formula, symmetry, functional, result
Ba2CaAl, P4mm, MACE-MPA-0 (machine-learned potential), shear modulus (Hill average) 9.60 GPa; Young's modulus (Hill average) 23.80 GPa; elastic constant C11 29.45 GPa; elastic constant C12 6.18 GPa; elastic constant C13 11.26 GPa; elastic constant C33 21.36 GPa
Cd2Hg2SSeTe2, "Cmm2, No. 35", PBEsol, shear modulus (Hill average) 13.54 GPa; Young's modulus (Hill average) 37.10 GPa; highest zone-centre vibration of the computed cell 247.0 cm⁻¹; energy of mixing from Cd4SSeTe2 and Hg4SSeTe2 in the P-42m structure 3.744 meV/atom; Poisson's ratio (Hill average) 0.370; longitudinal speed of sound in a polycrystal 3.111 km/s
KRb3Br4F4, "Amm2, No. 38", SevenNet-l3i5 (machine-learned potential), shear modulus (Hill average) 6.94 GPa; Young's modulus (Hill average) 18.44 GPa; highest zone-centre vibration of the computed cell 293.0 cm⁻¹; Poisson's ratio (Hill average) 0.329; longitudinal speed of sound in a polycrystal 2.818 km/s; transverse speed of sound in a polycrystal 1.423 km/s
BeCuP, "P6_3mc, No. 186", SevenNet-l3i5 (machine-learned potential), shear modulus (Hill average) 32.60 GPa; Young's modulus (Hill average) 86.80 GPa; elastic constant C11 191.0 GPa; elastic constant C12 71.32 GPa; elastic constant C13 33.96 GPa; elastic constant C33 134.3 GPa
Ti3Ta2NbV3Ru3, "Cmm2, No. 35", PET-OMat-S (machine-learned potential), shear modulus (Hill average) 72.14 GPa; Young's modulus (Hill average) 191.6 GPa; Poisson's ratio (Hill average) 0.328; longitudinal speed of sound in a polycrystal 5.451 km/s; transverse speed of sound in a polycrystal 2.758 km/s; elastic Debye temperature 370.1 K
Li4Ba2Ca2SbAs3, "Cm, No. 8", MACE-MPA-0 (machine-learned potential), shear modulus (Hill average) 24.98 GPa; Young's modulus (Hill average) 61.58 GPa; highest zone-centre vibration of the computed cell 388.9 cm⁻¹; energy of mixing from Li2BaCaAs2 and Li2BaCaSb2 in the P-3m1 structure 10.99 meV/atom; Poisson's ratio (Hill average) 0.233; longitudinal speed of sound in a polycrystal 4.193 km/s
Ba2CuAgO3, "Cm, No. 8", MACE-MPA-0+D3(BJ) (machine-learned potential), shear modulus (Hill average) 15.91 GPa; Young's modulus (Hill average) 42.91 GPa; highest zone-centre vibration of the computed cell 644.7 cm⁻¹; Poisson's ratio (Hill average) 0.349; longitudinal speed of sound in a polycrystal 3.602 km/s; transverse speed of sound in a polycrystal 1.736 km/s
LuZr4, I4/m, PET-OMat-S (machine-learned potential), shear modulus (Hill average) 24.86 GPa; Young's modulus (Hill average) 66.97 GPa; elastic constant C11 102.1 GPa; elastic constant C12 52.17 GPa; elastic constant C13 62.76 GPa; elastic constant C33 96.01 GPa
HfVGe4, "C2/m, No. 12", PET-OMat-S (machine-learned potential), shear modulus (Hill average) 59.27 GPa; Young's modulus (Hill average) 151.9 GPa; Poisson's ratio (Hill average) 0.281; longitudinal speed of sound in a polycrystal 4.734 km/s; transverse speed of sound in a polycrystal 2.610 km/s; elastic Debye temperature 339.9 K
BeCd3Te4, "I-42m, No. 121", r²SCAN, shear modulus (Hill average) 18.45 GPa; Young's modulus (Hill average) 48.66 GPa; elastic constant C11 61.03 GPa; elastic constant C12 36.78 GPa; elastic constant C13 36.80 GPa
AgIn3P2Se2, "P-4m2, No. 115", PBEsol, shear modulus (Hill average) 20.95 GPa; Young's modulus (Hill average) 56.28 GPa; elastic constant C11 94.82 GPa; elastic constant C12 33.55 GPa; elastic constant C13 50.37 GPa; elastic constant C33 79.15 GPa
Ta5NbN6, "P-62m, No. 189", PET-OMat-S (machine-learned potential), shear modulus (Hill average) 177.9 GPa; Young's modulus (Hill average) 455.7 GPa; highest zone-centre vibration of the computed cell 633.6 cm⁻¹; energy of mixing from NbN and TaN in the P63/mmc structure -5.476 meV/atom; Poisson's ratio (Hill average) 0.281; longitudinal speed of sound in a polycrystal 6.483 km/s